Simulation summary

When HfPt5Ge (space group #123) is calculated with r2SCAN meta-GGA, the average Bader volume per Hf atom is 11.3 Å3, the average Bader volume per Pt atom is 18.3 Å3 and the average Bader volume per Ge atom is 11.3 Å3.
When Mg3Ga2 (space group #167) is calculated with r2SCAN meta-GGA, the average Bader volume per Mg atom is 8.0 Å3 and the average Bader volume per Ga atom is 38.4 Å3.
We ran r2SCAN meta-GGA on Ti8CrBi2 (space group #71) and found that its average Bader volume per Ti atom is 14.5 Å3, its average Bader volume per Cr atom is 19.6 Å3 and its average Bader volume per Bi atom is 31.8 Å3.
When NaAgHg2Cl6 (space group #15) is calculated with r2SCAN+rVV10, the average Bader volume per Na atom is 9.6 Å3, the average Bader volume per Ag atom is 19.0 Å3, the average Bader volume per Hg atom is 23.2 Å3 and the average Bader volume per Cl atom is 29.9 Å3.
We ran r2SCAN+rVV10 on MoNF3 (space group #2) and found that its average Bader volume per Mo atom is 9.6 Å3, its average Bader volume per N atom is 16.1 Å3 and its average Bader volume per F atom is 15.3 Å3.
When UHg2 (space group #191) is calculated with r2SCAN meta-GGA, the average Bader volume per U atom is 23.1 Å3 and the average Bader volume per Hg atom is 24.2 Å3.
When Zn5TeSe4 (space group #119) is calculated with r2SCAN meta-GGA, the average Bader volume per Zn atom is 15.1 Å3, the average Bader volume per Te atom is 37.6 Å3 and the average Bader volume per Se atom is 31.3 Å3.
When ScZrC (space group #14) is calculated with r2SCAN meta-GGA, the average Bader volume per Sc atom is 12.6 Å3, the average Bader volume per Zr atom is 22.8 Å3 and the average Bader volume per C atom is 16.9 Å3.
We ran r2SCAN meta-GGA on LaRh3Sb (space group #63) and found that its average Bader volume per La atom is 21.2 Å3, its average Bader volume per Rh atom is 18.8 Å3 and its average Bader volume per Sb atom is 18.4 Å3.
We ran r2SCAN meta-GGA on KBi3O4I2 (space group #38) and found that its average Bader volume per K atom is 18.6 Å3, its average Bader volume per Bi atom is 21.4 Å3, its average Bader volume per O atom is 14.6 Å3 and its average Bader volume per I atom is 43.8 Å3.
We ran r2SCAN+rVV10 on Ca4Rh2CuZn (space group P-6m2) and found that its average Bader volume per Ca atom is 25.5 Å3, its average Bader volume per Rh atom is 35.7 Å3, its average Bader volume per Cu atom is 22.6 Å3 and its average Bader volume per Zn atom is 22.4 Å3.
When Ra3CoO5 (space group I4/mcm) is calculated with r2SCAN+U, the average Bader volume per Ra atom is 26.6 Å3, the average Bader volume per Co atom is 8.8 Å3 and the average Bader volume per O atom is 15.7 Å3.
When Zr4Pt2N (space group #227) is calculated with r2SCAN meta-GGA, the average Bader volume per Zr atom is 13.9 Å3, the average Bader volume per Pt atom is 27.1 Å3 and the average Bader volume per N atom is 12.7 Å3.
We ran r2SCAN meta-GGA on NaCu3O2 (space group #72) and found that its average Bader volume per Na atom is 7.6 Å3, its average Bader volume per Cu atom is 14.7 Å3 and its average Bader volume per O atom is 12.2 Å3.
When Zr3Ta (space group Cmcm) is calculated with r2SCAN meta-GGA, the average Bader volume per Zr atom is 19.3 Å3 and the average Bader volume per Ta atom is 29.5 Å3.
When Sc6NiIn2 (space group P-62m) is calculated with r2SCAN meta-GGA, the average Bader volume per Sc atom is 14.5 Å3, the average Bader volume per Ni atom is 33.2 Å3 and the average Bader volume per In atom is 39.6 Å3.
When CeGe2O6 (space group #15) is calculated with r2SCAN meta-GGA, the average Bader volume per Ce atom is 16.6 Å3, the average Bader volume per Ge atom is 7.9 Å3 and the average Bader volume per O atom is 17.0 Å3.
We ran r2SCAN meta-GGA on Ba8Pd3Au2 (space group #65) and found that its average Bader volume per Ba atom is 33.2 Å3, its average Bader volume per Pd atom is 39.3 Å3 and its average Bader volume per Au atom is 49.3 Å3.
When La4Sb2PTe (space group #10) is calculated with r2SCAN+rVV10, the average Bader volume per La atom is 24.0 Å3, the average Bader volume per Sb atom is 43.6 Å3, the average Bader volume per P atom is 36.2 Å3 and the average Bader volume per Te atom is 41.6 Å3.
When RbNa2B6O10Br (space group Pnma) is calculated with r2SCAN meta-GGA, the average Bader volume per Rb atom is 28.1 Å3, the average Bader volume per Na atom is 9.4 Å3, the average Bader volume per B atom is 1.4 Å3, the average Bader volume per O atom is 15.5 Å3 and the average Bader volume per Br atom is 45.9 Å3.
We ran r2SCAN meta-GGA on La6CoRh2Ir (space group R3) and found that its average Bader volume per La atom is 28.0 Å3, its average Bader volume per Co atom is 26.0 Å3, its average Bader volume per Rh atom is 31.1 Å3 and its average Bader volume per Ir atom is 33.2 Å3.
When Ba2Ta2TeO10 (space group #61) is calculated with r2SCAN meta-GGA, the average Bader volume per Ba atom is 24.9 Å3, the average Bader volume per Ta atom is 9.3 Å3, the average Bader volume per Te atom is 8.4 Å3 and the average Bader volume per O atom is 14.9 Å3.
When Co6Ni5Rh (space group #65) is calculated with r2SCAN meta-GGA, the average Bader volume per Co atom is 10.5 Å3, the average Bader volume per Ni atom is 10.9 Å3 and the average Bader volume per Rh atom is 14.5 Å3.
When Cu4GeP8 (space group #88) is calculated with r2SCAN meta-GGA, the average Bader volume per Cu atom is 13.5 Å3, the average Bader volume per Ge atom is 15.1 Å3 and the average Bader volume per P atom is 18.2 Å3.
We ran r2SCAN meta-GGA on Sr2CaRhO6 (space group #225) and found that its average Bader volume per Sr atom is 17.6 Å3, its average Bader volume per Ca atom is 10.1 Å3, its average Bader volume per Rh atom is 9.1 Å3 and its average Bader volume per O atom is 13.9 Å3.
We ran r2SCAN+rVV10 on KYMnSe3 (space group #63) and found that its average Bader volume per K atom is 21.7 Å3, its average Bader volume per Y atom is 15.1 Å3, its average Bader volume per Mn atom is 14.1 Å3 and its average Bader volume per Se atom is 37.6 Å3.
We ran r2SCAN meta-GGA on LaSc3Cu8 (space group #156) and found that its average Bader volume per La atom is 20.8 Å3, its average Bader volume per Sc atom is 11.9 Å3 and its average Bader volume per Cu atom is 16.4 Å3.
When Al2B24C (space group #34) is calculated with r2SCAN meta-GGA, the average Bader volume per Al atom is 4.4 Å3, the average Bader volume per B atom is 7.5 Å3 and the average Bader volume per C atom is 13.4 Å3.
When Y4Rh7Bi6 (space group Im-3m) is calculated with r2SCAN meta-GGA, the average Bader volume per Y atom is 15.4 Å3, the average Bader volume per Rh atom is 20.7 Å3 and the average Bader volume per Bi atom is 24.9 Å3.
We ran r2SCAN+rVV10 on Rb3BaCe2S6 (space group #12) and found that its average Bader volume per Rb atom is 28.8 Å3, its average Bader volume per Ba atom is 26.9 Å3, its average Bader volume per Ce atom is 19.8 Å3 and its average Bader volume per S atom is 35.3 Å3.
When anti-Th3P4-type Y4Sb3 is calculated with r2SCAN+rVV10, the average Bader volume per Y atom is 18.0 Å3 and the average Bader volume per Sb atom is 40.6 Å3.
We ran r2SCAN meta-GGA on La6AgSn (space group #139) and found that its average Bader volume per La atom is 32.1 Å3, its average Bader volume per Ag atom is 32.2 Å3 and its average Bader volume per Sn atom is 36.0 Å3.